Simulation summary

Task: estimate the rev-vdW-DF2 result for the reaction RhCl3* → RhCl2* + Cl* on Si-terminated MnP-type RhSi(011) (axes b < a < c) (remark: the barrier may be too low, as DFT didn't follow the whole path; it probably has a faster way to split).
Answer: length of the breaking Rh-Cl bond in the transition state 4.15 Å, ν_imag of the transition state (magnitude, slab frozen) 61 cm⁻¹, q_Bader(ads) at the TS -1.47 e and zero-point vibrational energy correction to the forward reaction barrier -0.01 eV

Task: estimate the rev-vdW-DF2 result for the surface step RhCl(CO)2* + B* → Rh(CO)2* + BCl* on the (211) face of rhodium (remark: a lower path, on which other bonds change too, may exist; the barrier may be too low, as DFT didn't follow the whole path).
Answer: length of the breaking Rh-Cl bond in the transition state 2.63 Å, r(Cl···B) of the newly forming bond in the transition structure 2.26 Å, ν_imag of the transition state (magnitude, slab frozen) 147 cm⁻¹, q_Bader(ads) at the TS -0.26 e and zero-point vibrational energy correction to the forward reaction barrier -0.02 eV

Task: estimate the rev-vdW-DF2 result for the reaction Al(C2H5)2* + RhCl(CO)2* → Al(C2H5)2Cl* + Rh(CO)2* on the Al/Rh-terminated RhAl(110) surface.
Answer: length of the breaking Rh-Cl bond in the transition state 2.48 Å, r(Al···Cl) of the newly forming bond in the transition structure 3.75 Å, ν_imag of the transition state (magnitude, slab frozen) 26 cm⁻¹, q_Bader(ads) at the TS -0.63 e and zero-point vibrational energy correction to the forward reaction barrier -0.03 eV